First-principles data

compound & system & theory & remark & result \\
\hline
tetragonal rutile SnO2 & complex of a F substitutional on O and an In substitutional on Sn, charge +1, spin 1/2, about Cs symmetry, nucleus: Sn with 6 O at 2.05 to 2.08 Å, 4.87 Å from the atom with the most spin, mean of 2 alike & r²SCAN on HSE06 geometries & the isotropic part lacks core polarization & isotropic component of the tin-119 hyperfine tensor 24.1 MHz; ¹¹⁹Sn dipolar hyperfine coupling T (A∥ = a_iso + 2T) -0.56 MHz \\
*MoO2(CH3)I + *H → *MoO2I + *CH4 on Mo(111) & - & harmonic transition-state theory on r²SCAN+rVV10//rev-vdW-DF2 & the same calculation in rev-vdW-DF2 missed its lab check on barriers; a pose with a barely broken bond is lower & log10 of the reverse rate coefficient in s⁻¹ per surface site at 300 °C, for unit coverages of the reacting species 4.1 \\
SiHCl3* → SiCl3* + H* on Ni/Si-terminated NiSi(111) with 1.9 EtCp/nm² preadsorbed & 1.54 nm² surface supercell & rev-vdW-DF2 & the saddle is mainly another motion than the bond's breaking & transition-state Si–H bond length for the bond being broken 1.55 Å; ν_imag of the transition state (magnitude, slab frozen) 86 cm⁻¹; net atomic Bader charges summed over the adsorbate in the transition state -0.14 e; zero-point energy correction to the forward activation energy -0.03 eV \\
adlayer of EtCp on Al-terminated Ni2Al3(10-11) & 1.21 nm² surface supercell & rev-vdW-DF2 & - & eΦ at an adsorbate coverage of 3.3 per nm² 3.72 eV; mean net charge per adsorbate from Bader analysis, coverage 3.3 per nm² -1.03 e; eΦ at an adsorbate coverage of 4.1 per nm² 4.18 eV; mean net charge per adsorbate from Bader analysis, coverage 4.1 per nm² -0.70 e \\